Crystal & Symmetry & Case & Theory & Remark & Result \\
\hline
ordered Hg0.75Zn0.25Se & No. 121 & - & hybrid DFT (HSE06) & - & mean electron mass 0.03 electron masses \\
ordered In0.8Al0.2N(100) & No. 119 & 3.4 Å film & DFT (r2SCAN) & doubtful: the cells may differ in a second way, such as a distortion that only some of them made, so their differences needn't come from the stated change & surface energy 1.04 J/m² \\
Sn12Ge29As & No. 8 & - & hybrid DFT (HSE06) & - & density of states within about 0.4 eV of the Fermi level 0.103 states/eV per atom \\
IrSrGe3(100) & No. 107 & 8.9 Å film & DFT (r2SCAN) & - & mean distance to the nearest neighbour 2.594 Å; distance between the film's outermost nuclei 6.993 Å; shortest distance between two atoms 2.388 Å \\
PdIn & Pm-3m & - & HSEsol & - & density of states within about 0.4 eV of the Fermi level 0.267 states/eV per atom \\
Sc3C2Sb & P63/mmc & - & hybrid DFT (HSE06) & - & density of states within about 0.4 eV of the Fermi level 0.426 states/eV per atom \\
Mn6CN2 & No. 162 & neutral interstitial H (H_i), 27-atom cell & OFR2 & - & density of states within about 0.4 eV of the Fermi level 0.596 states/eV per atom; spin polarisation near the Fermi level 8.56 %; net spin moment of the cell 40.3 μB; largest spin moment on one atom 2.361 μB \\
Y4CBiSb & No. 63 & - & mBEEF & doubtful: it includes the strain energy of another functional's geometry & energy of mixing from Y4CSb2 and Y4CBi2 in the I4/mmm structure 2.224 meV/atom \\